InGaZnO4 in the R3m structure with 11.1% Pb occupancy of the In positions (dopant density 1.4×10²¹ cm⁻³), Ga/Zn layer-ordered crystal, periodic neutral dopants, pristine r2SCAN cell, no SOC
functional: TASK on r2SCAN geometries
remark: not checked against measurements
net magnetic moment per dopant: 1 μ_B
spin magnetic moment at the Pb site: 0.33 μ_B
magnetic moment on the nearest neighbors of Pb: 0.64 μ_B

ZnSe (F-43m) with 6.25% of the Se atoms replaced by Sb (1.4×10²¹ cm⁻³), periodically repeated neutral dopants, lattice constants fixed at the undoped r2SCAN values, no SOC
functional: TASK on r2SCAN geometries
remark: not checked against measurements; its carriers are neither clearly free nor bound
net magnetic moment per dopant: 0.51 μ_B
spin magnetic moment at the Sb site: 0.16 μ_B
magnetic moment on the nearest neighbors of Sb: 0.05 μ_B

V-substituted ZnO (P63mc, Zn-site dopant fraction 6.25%, dopant concentration 2.6×10²¹ cm⁻³), periodically repeated neutral dopants, lattice constants fixed at the undoped r2SCAN values, no SOC
functional: r²SCAN
remark: not checked against measurements
net magnetic moment per dopant: 2.04 μ_B
spin magnetic moment at the V site: 1.85 μ_B
magnetic moment on the nearest neighbors of V: 0.01 μ_B

BAs (F-43m) with 6.25% of the As atoms replaced by O (2.3×10²¹ cm⁻³), periodically arranged neutral dopants, cell fixed to the undoped r2SCAN one, site point group mm2, spin-orbit interaction omitted
functional: LAK on r2SCAN geometries
remark: not checked against measurements
net magnetic moment per dopant: 1 μ_B
spin magnetic moment at the O site: 0.03 μ_B
magnetic moment on the nearest neighbors of O: 0.41 μ_B